DFT results

Within transition-state theory on PBE0-D3(BJ) on r2SCAN+rVV10 geometries, one He atom in La₂Si₂O₇ (amorphous) (remark: not checked against measurements; a learned potential made the glass; uncertain by an order of magnitude or more; a real film may be far more permeable) is found to have a common logarithm of the infinite-dilution permeability in mol m⁻¹ s⁻¹ Pa⁻¹ at T = 25 °C (median of 5 supercells) of -30.1, a common logarithm of the infinite-dilution permeability in mol m⁻¹ s⁻¹ Pa⁻¹ at T = 200 °C (median of 5 supercells) of -23.8, a common logarithm of the infinite-dilution permeability in mol m⁻¹ s⁻¹ Pa⁻¹ at T = 400 °C (median of 5 supercells) of -20.6 and a common logarithm of the infinite-dilution permeability in mol m⁻¹ s⁻¹ Pa⁻¹ at T = 900 °C (median of 5 supercells) of -17.3.